First-principles data

1. alpha-PtO2 (P-3m1), sheet, 1 layer: HSE06@PBE ionization energy 8.17 eV